Computed values

DFT (PBEsol) predicts that Sc4In2C (I4/mmm) (remark: doubtful: the cell is unstable against strain in DFT) has a C11 of 155.0 GPa, a C12 of 25.63 GPa, a C13 of 46.52 GPa, a C33 of 115.4 GPa and a C44 of -30.76 GPa.

r2SCAN meta-GGA gives zinc-blende GaAs (F-43m) (+2.4% uniaxial strain along [111]) a softest optical mode frequency at q = 0 (negative if unstable) of 254.0 cm^-1.

DFT-LDA predicts that monoclinic ordered AgGaSe0.5S0.5Te (C2, monoclinic) (+0.5% (001) biaxial strain) has an E_strained − E_unstrained of 0.308 meV/atom and a mean in-plane stress σ∥ (positive = tensile) of 0.389 GPa.

r2SCAN meta-GGA gives rhombohedral PdIn intermetallic (R-3m, rhombohedral) a density of states N(E) averaged over approximately EF ± 0.2 eV of 0.380 states/eV per atom, a Fermi velocity averaged over the Fermi surface of 8.636 10⁵ m/s, a directionally averaged bare plasma frequency of 7.179 eV, an in-plane Drude plasma frequency of 6.437 eV, a ħω_p,c of 8.470 eV and a product of resistivity and electron mean free path, averaged over directions of 10.01 10⁻¹⁶ Ω m².